With GGA-PBE, we obtain for Nb3W2Mo in P3m1, No. 156 (-0.8% axial strain in the [11-20] direction) a mean ε_trans of 0.286 %.
Calculations on In2CoNiBi2 in R3m, No. 160 (+2.25% axial strain in the [0001] direction) with GGA-PBEsol yield a mean ε_trans of -0.866 %.
Calculations on KTiPCl in R3m, No. 160 (-1.5% axial strain in the [0001] direction) with GGA-PBEsol yield a mean ε_trans of 0.467 %.
With GGA-PBEsol, we obtain for ordered In0.375Al0.625N in P3m1, No. 156 (+1.5% axial strain in the [0001] direction) a mean ε_trans of -0.366 %.
With GGA-PBEsol, we obtain for BaCrSb2 in I4/mmm, No. 139 (-1.6% axial strain in the [001] direction) a mean ε_trans of 0.620 %.
With rev-vdW-DF2, we obtain for GeBi2Sb2Te7 in P-3m1, No. 164 (+1.5% axial strain in the [11-20] direction) a mean ε_trans of -0.503 %.
With GGA-PBE, we obtain for ordered Sc0.5Ga0.5N in R-3m, No. 166 (+0.75% axial strain in the [0001] direction) a mean ε_trans of -0.126 %.
Calculations on alpha-BiFeO3 (-2% axial strain in the [1-100] direction) with GGA-PBEsol yield a mean ε_trans of 0.848 %.